1. Ba2LaCu3O7 in Pmmm, -1.5% biaxial strain in the (001) plane: PBE V/N 14.1 Å3/atom
2. monoclinic In₃AlSb₄ (indium aluminum antimonide) in Cm, Cm order with 38% unlike pairs: PET-OMAD-S (machine-learned potential) formation energy from the elements -0.08 eV atom⁻¹
3. B19 IrW, +1.12% shear strain between [001] and [010]: LDA (VWN) near-Fermi-level density of states (DOS, window half-width ≈ 0.2 eV) 0.626 states/eV per atom, mean Fermi velocity ⟨vF⟩ 5.757 10⁵ m/s
4. GaAl2BN4 in Aem2: PBE computed VBM–CBM gap 3.02 eV
5. orthorhombic FePtMn₆ intermetallic in Cmcm: PET-OMat-S (machine-learned potential) (remark: without LO-TO splitting) highest phonon wavenumber at q = 0 (without LO–TO splitting) 275 cm^-1
6. trigonal Ti₂TaCu₃ intermetallic in P3m1, at 5 GPa: PET-MAD-S 1.6 (machine-learned potential) V/N 14.1 Å3/atom
7. orthorhombic CuBiH₄ (copper bismuth hydride) in Cmmm, at 2 GPa: r²SCAN electronic DOS g(EF) 0.189 states/eV per atom
8. rhombohedral TlVC₂ (thallium vanadium carbide) in R3m: PET-MAD-S 1.6 (machine-learned potential) minimum optical phonon frequency ω_min at the Γ point (imaginary modes negative) 93.83 cm^-1
9. trigonal B₂NSb in P3̄m1: rVV10 formation energy from the elements 0.55 eV atom⁻¹
10. orthorhombic Hf₂GeSiO₈ in Cmm2: B3LYP computed direct band gap 4.869 eV
11. In2GaAl3P2N4 in P1, +1.2% biaxial strain in the (001) plane: PBE V/N 15.4 Å3/atom
12. NiAg3 in P4/mmm, -1.5% uniaxial strain along [110]: PBEsol (remark: doubtful) near-Fermi-level density of states (DOS, window half-width ≈ 0.2 eV) 0.562 states/eV per atom
13. MgZn4CdO6 in P3m1, -0.8% biaxial strain in the (0001) plane: PBEsol computed direct band gap 0.303 eV
14. GaVC2 in P63mc: PBEsol (remark: without LO-TO splitting) highest phonon wavenumber at q = 0 (without LO–TO splitting) 871 cm^-1
15. orthorhombic Ti₂CdPb intermetallic in Pmmm, +1.5% biaxial strain in the (001) plane: PBEsol near-Fermi-level density of states (DOS, window half-width ≈ 0.2 eV) 0.840 states/eV per atom, mean Fermi velocity ⟨vF⟩ 3.128 10⁵ m/s, energy difference ΔE with respect to the unstrained lattice 4.755 meV per atom, average in-plane stress (σxx + σyy)/2 (tensile > 0) 2.753 GPa
16. tetragonal TlGaBi₂ intermetallic in P4/mmm: SCAN near-Fermi-level density of states (DOS, window half-width ≈ 0.2 eV) 0.424 states/eV per atom
17. Bi₂Se₂Te, nanosheet, -0.75% biaxial strain in its plane: HSE06@PBE electron affinity (EA) 4.58 eV
18. K2SnTe3 in Cmce: WC computed VBM–CBM gap 0.92 eV
19. Ta2S5 in Cmmm, at 3 GPa: r²SCAN V/N 23.6 Å3/atom
20. hexagonal Sm₁₀CrZn₃ intermetallic in P6₃/mmc: PBE V/N 28.2 Å3/atom
21. AlBN2 in P3m1, +1.2% uniaxial strain along [0001]: BLYP mean high-frequency relative permittivity 4.741, directionally averaged long-wavelength refractive index 2.178, refractive index difference ne − no 0.014
22. PtZrTiS6, sheet: LDA harmonic mean of the directional hole effective masses 0.390 m0
23. trigonal InGaTe₂ (indium gallium telluride) in P3m1: PET-OMat-S+D3(BJ) (machine-learned potential) V/N 32.4 Å3/atom
24. monoclinic SiGe₅N₈ in Pm, -3% biaxial strain in the (001) plane: PBEsol+D3(BJ) (remark: doubtful) harmonic mean of the directional hole effective masses 3.381 m0
25. Ba2ZrTiO6 in Fm-3m, at 10 GPa: r²SCAN V/N 13.1 Å3/atom
26. Fe in Fm-3m: optB88-vdW (remark: doubtful) incompressibility 289 GPa [measured: Fe (bcc, Im-3m): bulk modulus 169.8 GPa]
27. InGa2Al2N5 in R3m: PET-OMat-S (machine-learned potential) V/N 12.1 Å3/atom
28. wurtzite SiC, -0.75% biaxial strain in the (0001) plane: PBEsol energy difference ΔE with respect to the unstrained lattice 2.606 meV per atom, average in-plane stress (σxx + σyy)/2 (tensile > 0) -4.651 GPa
29. monoclinic Ge₅Si in P2/m: SevenNet-l3i5 (machine-learned potential) G_Hill 31.77 GPa, Young's modulus (Voigt–Reuss–Hill average) 82.65 GPa, ν (Hill average) 0.301, empirically predicted hardness HV 4.797 GPa, longitudinal wave velocity of the polycrystalline aggregate 4.878 km s⁻¹, aggregate shear-wave velocity VS 2.603 km s⁻¹
30. monoclinic Sr₄CuCoN₄ (strontium copper cobalt nitride) in C2/m, +1% biaxial strain in the (001) plane: r²SCAN computed direct band gap 0.224 eV
31. monoclinic AuCo₂BiO₄ (gold cobalt bismuth oxide) in C2/m, -1% biaxial strain in the (001) plane: PBEsol longest Bi–neighbour distance in the first coordination sphere 2.322 angstrom, strain perpendicular to the (001) plane 0.818 %
32. RhCuAl4 in Cmmm, at 15 GPa: PBE V/N 15.0 Å3/atom